{"formula": "zincblende Si0.5Ge0.5", "case": "Fe interstitial, an ordered alloy, net spin 3 μB at charge +1 and 2 μB at charge 0", "xc": "r²SCAN", "remark": "this method missed its lab check", "(+1/0) level relative to the valence band maximum [eV]": 0.13, "(+1/0) level's depth below the conduction band minimum [eV]": 0.65}